Simulation summary

Calculations on the dissociation of an isolated ZnFI molecule into ZnF and I⁻ upon capture of a free electron with r2SCAN-D4//ωB97X-D3(BJ) (remark: not checked against measurements) yield a thermodynamic threshold energy at 0 K of 0.23 eV.
With CCSD(T)//ωB97X-D3(BJ), we obtain for the gas-phase electron-impact dissociative ionization SiCl(NH2)3 + e⁻ → Cl⁺ + Si(NH2)3 + 2e⁻ (remark: not checked against measurements) a thermodynamic threshold energy at 0 K of 18.03 eV.
Calculations on dissociative ionization of gas-phase TaCl3(NH2) by electron impact to give TaCl2(NH2)⁺ + Cl + 2e⁻ with B2GP-PLYP-D3(BJ)//ωB97X-D3(BJ) (remark: not checked against measurements) yield a thermodynamic threshold energy at 0 K of 11.34 eV.
Calculations on the dissociation of an isolated SeOBr molecule into SeO and Br⁻ upon capture of a free electron with r2SCAN-D4//ωB97X-D3(BJ) (remark: not checked against measurements) yield a thermodynamic threshold energy at 0 K of -1.37 eV.
Calculations on the gas-phase dissociative electron attachment e⁻ + SiMe2Cl2 → SiMeCl2⁻ + CH3 with r2SCAN-D4//ωB97X-D3(BJ) (remark: not checked against measurements) yield a thermodynamic threshold energy at 0 K of 1.69 eV.
With PBE0-D3(BJ)//ωB97X-D3(BJ), we obtain for the gas-phase dissociative electron attachment e⁻ + AlMe2Br → AlMeBr + CH3⁻ (remark: not checked against measurements) a thermodynamic threshold energy at 0 K of 3.44 eV.
Calculations on the gas-phase electron-impact dissociative ionization Si(SiH3)Cl3 + e⁻ → Cl⁺ + Si(SiH3)Cl2 + 2e⁻ with ωB97M-V//ωB97X-D3(BJ) (remark: not checked against measurements) yield a thermodynamic threshold energy at 0 K of 17.64 eV.
Calculations on the gas-phase dissociative electron attachment e⁻ + AlCl(NMe2) → AlCl⁻ + NMe2 with ωB97M-V//ωB97X-D3(BJ) (remark: not checked against measurements) yield a thermodynamic threshold energy at 0 K of 1.68 eV.
With ωB97M-V//ωB97X-D3(BJ), we obtain for the gas-phase dissociative ionization e⁻ + ZnH(NH2) → ZnH⁺ + NH2 + 2 e⁻ (remark: not checked against measurements) a thermodynamic threshold energy at 0 K of 11.45 eV.
Calculations on the gas-phase dissociative ionization e⁻ + AlCl3(NHMe2) → AlCl2(NHMe2)⁺ + Cl + 2 e⁻ with B2GP-PLYP-D3(BJ)//ωB97X-D3(BJ) (remark: not checked against measurements) yield a thermodynamic threshold energy at 0 K of 11.18 eV.
Calculations on the InCl2⁺ + NiPr2 + 2e⁻ channel in electron ionization of gas-phase InCl2(NiPr2) with B2GP-PLYP-D3(BJ)//ωB97X-D3(BJ) (remark: not checked against measurements) yield a thermodynamic threshold energy at 0 K of 10.64 eV.
Calculations on the gas-phase dissociative ionization e⁻ + Ni(CO)2(CNMe) → Ni(CO)(CNMe) + CO⁺ + 2 e⁻ (CNMe: methyl isocyanide) with r2SCAN-D4//ωB97X-D3(BJ) (remark: not checked against measurements) yield a thermodynamic threshold energy at 0 K of 15.61 eV.
Calculations on dissociative electron capture by gaseous GeHCl2 to give GeHCl⁻ and atomic chlorine with PBE0-D3(BJ)//ωB97X-D3(BJ) (remark: not checked against measurements) yield a thermodynamic threshold energy at 0 K of 1.35 eV.
Calculations on the gas-phase ion-pair formation e⁻ + NbO(OH) → Nb(OH)⁺ + O⁻ + e⁻ with ωB97M-V//ωB97X-D3(BJ) (remark: not checked against measurements) yield a thermodynamic threshold energy at 0 K of 12.38 eV.
Calculations on the gas-phase ion-pair formation e⁻ + Me2O → CH2OMe⁺ + H⁻ + e⁻ (parent molecule: dimethyl ether) with ωB97M-V//ωB97X-D3(BJ) (remark: not checked against measurements) yield a thermodynamic threshold energy at 0 K of 10.22 eV.
Calculations on the gas-phase dissociative ionization e⁻ + Mo(Me-amd) → Mo⁺ + Me-amd + 2 e⁻ (Me-amd: N,N'-dimethylacetamidinato) with PBE0-D3(BJ)//ωB97X-D3(BJ) (remark: not checked against measurements) yield a thermodynamic threshold energy at 0 K of 9.75 eV.
With PBE0-D3(BJ)//ωB97X-D3(BJ), we obtain for the gas-phase ion-pair formation e⁻ + n-C5H12 → nPr⁺ (rearranged) + C2H5⁻ + e⁻ (parent molecule: pentane) (remark: not checked against measurements) a thermodynamic threshold energy at 0 K of 11.16 eV.
With PBE0-D3(BJ)//ωB97X-D3(BJ), we obtain for the gas-phase electron-impact dissociative ionization AsH(NH2) + e⁻ → H⁺ + As(NH2) + 2e⁻ (remark: not checked against measurements; a ground state's spin is unsure) a thermodynamic threshold energy at 0 K of 16.47 eV.
With B2GP-PLYP-D3(BJ)//ωB97X-D3(BJ), we obtain for the gas-phase dissociative electron attachment e⁻ + SiCl2(NMe2) → SiCl2⁻ + NMe2 (remark: not checked against measurements) a thermodynamic threshold energy at 0 K of 1.17 eV.
With PBE0-D3(BJ)//ωB97X-D3(BJ), we obtain for the capture of a free electron by vapor-phase NiCl(OH) with dissociation to NiCl⁻ + OH (remark: not checked against measurements; a ground state's spin is unsure) a thermodynamic threshold energy at 0 K of 2.30 eV.
Calculations on the gas-phase dissociative electron attachment e⁻ + SnMe(OH)2 → SnMe(OH)⁻ + OH with B2GP-PLYP-D3(BJ)//ωB97X-D3(BJ) (remark: not checked against measurements) yield a thermodynamic threshold energy at 0 K of 1.80 eV.
With B2GP-PLYP-D3(BJ)//ωB97X-D3(BJ), we obtain for the gas-phase dissociative electron attachment e⁻ + NHMe → NMe + H⁻ (parent molecule: methylaminyl radical) (remark: not checked against measurements) a thermodynamic threshold energy at 0 K of 3.00 eV.
Calculations on the dissociation of an isolated TiClBr molecule into TiBr and Cl⁻ upon capture of a free electron with ωB97M-V//ωB97X-D3(BJ) (remark: not checked against measurements) yield a thermodynamic threshold energy at 0 K of 1.43 eV.
With ωB97M-V//ωB97X-D3(BJ), we obtain for the dissociation of an isolated VO(OH) molecule into V(OH) and O⁻ upon capture of a free electron (remark: not checked against measurements; unsure, as CCSD(T) disagrees) a thermodynamic threshold energy at 0 K of 4.85 eV.